DFT results

pristine RuAl (110) facet, surface Ru atom (bonded to 6 Al and 4 Ru, and to Al of the adsorbate; level with the adsorbate-free surface's top heavy atom) beside intact adsorbed AlHMe2, at a coverage of 1.00/nm² | RPBE ΔSCF on r²SCAN+rVV10 geometries (remark: its lab check passed, but had no case like this; partly dissociated, with a bond stretched by over 18%; at best metastable, as a reacted form is lower) | core-level Ru 3d5/2 binding-energy shift (relative to the substrate's own line): -0.13 eV